{"compound": "the aqueous cleavage of the Si-H bond of SiH2F-H by water", "system": "3 further explicit waters, in pure water, associative path", "method": "ωB97M-V/C-PCM//B3LYP-D4", "remark": "this method missed its lab check; the change with temperature is unreliable", "decadic logarithm of the Eyring–Polanyi rate per bond in s⁻¹ at 80 °C in neat water": 0.1, "decadic logarithm of the Eyring–Polanyi rate per bond in s⁻¹ at 160 °C in neat water": 1.3}